Calculated properties

Crystal; Symmetry; System; Method; Remark; Result
m-ZrO2; -; Ni atom occupying a Zr lattice site (Ni_Zr), charge +1, spin 1/2, about C1 symmetry, nucleus: Ni with 6 O at 1.84 to 2.05 Å, part of the defect, 1.93 Å from the atom with the most spin; DD-PBE0 on HSE06 geometries; "transition-metal guests' couplings missed their lab check; a lower, rearranged state exists; the orbital term is left out, and may be large"; axial nickel-61 hyperfine coupling constant b (convention A∥ = a + 2b) -1.47 MHz
gaseous Fe(acac)2; -; name: bis(acetylacetonato)iron; G0W0@ωB97X-D3(BJ)//ωB97X-D3(BJ); not checked against measurements; "ionization energy of occupied level 13, counted from the highest, degenerate levels grouped 12.2 eV; ionization energy of occupied level 14, counted from the highest, degenerate levels grouped 12.5 eV; ionization energy of occupied level 15, counted from the highest, degenerate levels grouped 12.6 eV; ionization energy of occupied level 16, counted from the highest, degenerate levels grouped 12.7 eV; ionization energy of occupied level 17, counted from the highest, degenerate levels grouped 13.1 eV; ionization energy of occupied level 18, counted from the highest, degenerate levels grouped 13.6 eV"
product complex of the gas-phase protolysis Nb((CH3)3CN)(N(CH3)2)3 + CH3OH → Nb((CH3)3CN)(N(CH3)2)2(CH3O) + HN(CH3)2; -; multiplicity: singlet; ωB97X-D3(BJ); -; "separation of the hydrogen and nitrogen atoms between which the reaction forms a bond 1.02 Å; Mayer bond order for the hydrogen–nitrogen bond established in the course of the reaction 0.94"
the reaction Si3H8* → SiH3SiH2* + SiH3* on Si-terminated CoSi2(111) precovered with 2.7 Me-amd per nm²; -; 1.49 nm² cell, Me-amd: N,N'-dimethylacetamidinate; RPBE//rev-vdW-DF2; "the layer has a lower arrangement that the search missed; the barrier may be too high, as the path starts above the reactants' lowest state; the layer rearranges into a higher form than its reference, and a lower one may exist; the reactant is unbound in this method, so this means little"; activation energy from the adsorbed reactant 2.02 eV
GaN capped with SiO2 on its polar surfaces; -; "interstitial H (charge +1; 3.4 Å into the amorphous SiO2 from the interface at the N face (000-1) of GaN; nearest its centre are H at 0.0 Å, O at 1.0 Å and Si at 2.3 Å) in a stack"; PBEsol on HSE06 geometries; "atoms' shifts narrowly missed their lab check; one small model of the interface"; "defect-induced O 1s BE shift in the initial-state approximation (one atom, 3.0 Å from the defect center) 0.60 eV; defect-induced O 1s BE shift in the initial-state approximation (one atom, 3.1 Å from the defect center) 0.75 eV; defect-induced initial-state Si 2p binding-energy shift averaged over 2 atoms 3.2 Å from the defect center 0.59 eV; defect-induced O 1s BE shift in the initial-state approximation (one atom, 3.2 Å from the defect center) 1.00 eV; defect-induced O 1s BE shift in the initial-state approximation (one atom, 3.4 Å from the defect center) 1.19 eV; defect-induced O 1s BE shift in the initial-state approximation (one atom, 3.7 Å from the defect center) 0.60 eV"
ScAl7N8; Cm; Pt on Sc's site, an ordered alloy; r²SCAN; the spin is unsure; "number of unpaired spins in charge state +3 0.0; number of unpaired spins in charge state +2 1; number of unpaired spins in charge state +1 2; number of unpaired spins in charge state 0 3; number of unpaired spins in charge state -1 2; number of unpaired spins in charge state -2 1"
gaseous Ni(CO)(PF3); -; name: carbonyl(trifluorophosphine)nickel; ωB97M-V//ωB97X-D3(BJ); "not checked against measurements; unsure, as CCSD(T) disagrees; the double hybrid and the other functionals disagree"; "vertical IE 7.88 eV; AIE 7.19 eV"
sapphire (Al2O3); -; H-Ca pair (H_i–Ca_Al), charge +1, spin 1/2, about C1 symmetry, nucleus: O with 4 Al at 1.87 to 2.24 Å and 1 O at 2.10 Å, with the most spin; HSE06; -; p-projected spin magnetization within the atom's PAW sphere 0.467 electrons
amorphous InGaZnO4 with an amorphous SiO2 overlayer; -; "O atom (bonded to 2 Si at 1.62 Å with an angle of 123°; 4.8 Å from the defect's centre; 5.7 Å into the amorphous SiO2 from the interface) at an O vacancy (charge 0; 3.2 Å into the amorphous SiO2 from the interface) in a stack"; r2SCAN ΔSCF on HSE06 geometries; "atoms' shifts narrowly missed their lab check; one small model of the interface"; change in the same atom's O 1s binding energy on introducing the defect -0.02 eV
GaAs; #216; As-site Te impurity at the Lomer edge dislocation with Ga core, Burgers vector 1/2⟨110⟩, line along ⟨110⟩, glide plane (001), core structure: 5/7 ring, one defect per 16.0 Å of line; r²SCAN; the crystal between the cell's cores is strongly sheared; "shortest interatomic distance from Te in the bulk crystal (charge state +1) 2.68 Å; Löwdin charge of Te in the bulk, charge state +1 0.30 e"
bilayer of H-MoSTe (S-Mo-Te from the bottom) on H-MoSTe (Te-Mo-S from the bottom) midway between AbA BaB and AbA CbC stacking; -; stacking written from the bottom layer up, anion sites capitalized; optB86b-vdW; "not checked against measurements; sensitive to the choice of valence shells"; "energy relative to AbA BaB stacking 11.78 meV per unit cell; interlayer distance between facing atomic planes 3.069 Å"
Ti_Ta in an amorphous-Ta2O5 stack between TiN(001) electrodes carrying 5.2×10¹⁴ additional O per cm²; -; interface #1, 2.6 Å from the electrode's outermost atomic layer, first shell of 1 N and 6 O, 8.6×10¹³/cm²; LAK; "one site in one model; not checked against measurements"; formation energy at the electrode's Fermi level (against hcp Ti and bcc Ta) -0.19 eV
alpha-cristobalite SiO2 (101) surface carrying 4.9 × 10¹⁴ single silanols/cm²; -; "gain peak (mostly the O-H stretch of weakly hydrogen-bonded OH bonded to Si; the higher in wavenumber of 2 such) in the infrared difference spectrum (after less before, reacting groups only, field normal to the surface, 20 cm-1 line width) of the step O-H* + HfI4 → O-HfI3* + HI, supercell cross-section 1.6 nm²"; r2SCAN+rVV10; "not checked against measurements; the product may have lower forms"; ΔIIR gained per cell (equal-height single line) 120 km/mol
amorphous In-Zn-O with In:Zn = 2:1; -; O atom (neighbours In at 2.11 Å (which has 5 O), In at 2.17 Å (6 O), In at 2.26 Å (5 O), Zn at 2.27 Å (5 O)), melt-quench model no. 5, without defects; r²SCAN; "not checked against measurements; a learned potential made the glass"; O 1s binding energy shift in the initial-state approximation, relative to the O mean in the pristine film -0.12 eV
aqueous Ga-O scission with HF2⁻ as the etching species (GaF2(H2O)-OGa(OH)2(H2O) cluster for Ga2O3); -; 3 added explicit waters, c(etchant) = 1 mol/L, via initial addition of the new group to the metal; PBE0-D3(BJ)/SMD//B3LYP-D4; "this method missed its lab check; the change with temperature is unreliable; the metal has fewer neighbors than in many solids, so may react far more easily than its film; the metal may hold too few waters; ωB97M-V's barriers on metals are below measured ones; forms with a further bridge, which can be much lower, were left out"; log10 of the Eyring rate constant per bond (s⁻¹) at 80 °C and 1 M etchant 9.3
SiI3CH3(ads) → CH3(ads) + SiI3(ads) on mixed-terminated (Si/Ti) Ti5Si3(0001); -; -; r2SCAN+rVV10//rev-vdW-DF2; "the same calculation in rev-vdW-DF2 missed its lab check; run without spin, with rev-vdW-DF2's change with spin added; the program warned about an electronic state; it probably has a faster way to split; only an estimate, as no saddle converged; further bonds break past the saddle"; "activation energy from the adsorbed reactant 0.69 eV; transition-state energy relative to the gas-phase reactant -1.11 eV"
complex of one oxygen vacancy and 2 fluorine atoms near the interface of SiO2 on the polar surfaces of Al0.25Ga0.75N; -; 1.0 Å into amorphous SiO2 from interface 1 (metal-polar Al0.25Ga0.75N(0001)/SiO2); HSE06; one site in one model; "net spin moment, q = +1 1 Bohr magnetons; highest Hirshfeld atomic spin density, on N, q = +1 0.73 Bohr magnetons"
amorphous multicomponent oxide with In, Ga and Zn cations in a mole ratio of 2:3:1; -; "O atom (bonded to 1 In and 2 Ga; to 1 In, 2 Ga and 1 Zn without the defect; 2.37 Å from the defect) at an O vacancy (charge +2; the missing O was bonded to 1 In and 2 Ga; nearest metals In at 1.9 Å, Ga at 2.5 Å, Ga at 2.6 Å, Ga at 3.0 Å and Ga at 3.3 Å)"; r²SCAN; "such values missed their lab check; a learned potential made the glass"; "nuclear quadrupole coupling constant C_Q of ¹⁷O 4.37 MHz; asymmetry parameter of the nuclear quadrupole interaction 0.86"
boron interstitial at the coincident-site interface joining B20 CoSi(001) to the N-terminated TiN(111) face; -; solute coverage 1 atom per 1.15 nm², 6:15 coincidence cell, 0° rotation, TiN strained 1.5% and -2.4%; RPBE; "not checked against measurements; an idealized interface, with no sites tried inside the TiN; the host has moments that may be an artifact; the interface was relaxed in a higher electronic state"; segregation energy of the most favorable segregation site, with respect to an interstitial site in bulk CoSi (negative for binding) -3.31 eV
O interstitial near the interface of SiO2 on both c-plane faces of 4H-SiC (model no. 3); -; a-SiO2 on 4H-SiC(0001), Si face, interface 1, 1.0 Å into the SiO2, neighbours 2 Si at q = 0, 2 Si at q = -2; TASK; "one site in one model; one charge is only metastable; the defect moves or rebonds away from this site; the same calculation in HSE06 missed its lab check"; Et − Ev (0/-2), 4H-SiC 3.27 eV
antimony at the Σ19 (116)[1-10] symmetric tilt boundary of body-centered cubic Mo; -; one segregated atom for every 0.61 nm² of boundary; RPBE; only its sign in r2SCAN was checked against measurements; Rice-Wang change in work of separation per solute atom, solute at its most stable site on either fracture surface (negative if embrittling) -2.08 eV
surface reaction Ni(CH2CHCH2)2_ad → Ni(CH2CHCH2)(CH2CCH2)_ad + H_ad on Si-terminated NiSi2(111) in the presence of 15.6 coadsorbed Ni per nm²; -; cell cross-section 1.15 nm^2; harmonic transition-state theory on r2SCAN+rVV10//rev-vdW-DF2; "the same calculation in rev-vdW-DF2 missed its lab check on clean surfaces' barriers; may be too fast, as any rise to the separated fragments isn't counted"; reactive sticking coefficient at 300 °C (log10) 0.0
ZrC; #225; K atom occupying a Zr lattice site (K_Zr); PBEsol on r2SCAN geometries; not checked against measurements; defect formation energy of dissolved K, chemical potentials fixed by bulk K and bulk Zr 9.61 eV
ordered GeSe0.75S0.25; #2; Ru in an interstitial position (Ru_i), chemically ordered alloy; HSE06; "a lower state may be missing; this method missed its lab check"; "q_max (stable charge states) 2 e; lowest stable defect charge state -2 e"
As vacancy with added H near the Al2O3/As-terminated In0.5Ga0.5As(001) interface; -; 1.1 Å deep in In0.5Ga0.5As, interface 1, top As-terminated In0.5Ga0.5As(001)/Al2O3 interface; HSE06; "one site in one model; one charge is only metastable; its depth differs with its charge; this method missed its lab check"; "trap energy ET − EV for the +2/0 transition, with respect to the In0.5Ga0.5As valence band 0.77 eV; trap energy ET − EV for the +1/0 transition, with respect to the In0.5Ga0.5As valence band 0.77 eV"
tetragonal (P42/nmc) Hf0.5Zr0.5O2 with Y on 6.25% of the cation sites and W on 3.12% of the cation sites; -; stress-free, one quasi-random Zr15Hf14Y2WO64 cell; r2SCAN+rVV10; -; "mean BEC of Y 4.01 e; mean BEC of Hf 5.33 e; mean BEC of Zr 5.40 e; mean BEC of W 6.29 e; mean BEC of O -2.65 e"
4H-SiC; #186; N-N pair (N_C–N_C), charge-state-specific ground-state geometry; DD-r2SCAN; "the pair may not be bound; not checked against measurements"; "transition level ε(2+/+) measured from the VBM 3.03 eV; pressure coefficient of ε(+2/+1) − EV 5 meV/GPa; linear pressure coefficient of E_CBM − ε(+2/+1) -2 meV/GPa"
Al7BN8; Cm; interstitial Au, an ordered alloy; DD-RSH-CAM; "a lower state may be missing; spin-orbit coupling matters here, and is left out; less sure for a partly filled d or f shell; a charge may not be stable; the carriers may be the host's own; this method missed its lab check"; "transition level ε(2-/3-) measured from the VBM 5.17 eV; transition level ε(2-/3-) measured down from the CBM 0.72 eV"
O vacancy near the interface of SiO2 on Si3N4 (model 2); -; z = 4.2 Å into a-SiO2 (z = 0 at interface 1), bonding neighbors: 2 Si; TASK; "one site in one model; shallow levels aren't counted"; charge state stable throughout the band gap of amorphous Si3N4 0.00 e
amorphous multicomponent oxide with In, Ga and Zn cations in a mole ratio of 2:1:1; -; "H atom (neighbours Ga at 1.79 Å (which has 4 O), Zn at 1.99 Å (3 O), In at 2.07 Å (4 O); nearest O at 2.47 and 2.56 Å; H at 2.28 Å) at an O vacancy holding two H (charge +2; as one H on metal and a hydroxyl; the missing O was bonded to 1 In, 2 Ga and 1 Zn; nearest metals Ga at 1.7 Å, Zn at 2.0 Å, In at 2.2 Å, Ga at 2.9 Å and In at 3.8 Å)"; r²SCAN; "such values missed their lab check, which had only other elements; a learned potential made the glass"; "NQCC C_Q for ²H -0.027 MHz; asymmetry parameter of the nuclear quadrupole interaction 0.29"
a bilayer of PtSSe (Se-Pt-S from the bottom) on ZrS2 with its upper layer shifted 1/6 of the cell's long diagonal from AbC CbA stacking; -; sites lettered from the bottom, anions in capitals, strained to a common lattice, AbC AcB is at 1/3; r2SCAN+rVV10; not checked against measurements; "total energy minus that of the AbC AcB-stacked structure 48.09 meV per unit cell; interlayer distance between facing atomic planes 3.414 Å; electrostatic potential step Δφ across the slab (vacuum above minus below) -586.4 mV"
gaseous NSi2H6; -; name: disilylaminyl radical; binary-encounter-Bethe (BEB) theory on G0W0 levels//ωB97X-D3(BJ); not checked against measurements; "electron collisional ionisation rate coefficient in a Maxwellian plasma with kT_e = 2 eV 2e-16 m³/s; electron collisional ionisation rate coefficient in a Maxwellian plasma with kT_e = 3 eV 2e-15 m³/s; electron collisional ionisation rate coefficient in a Maxwellian plasma with kT_e = 5 eV 1.4e-14 m³/s; electron collisional ionisation rate coefficient in a Maxwellian plasma with kT_e = 10 eV 7.7e-14 m³/s"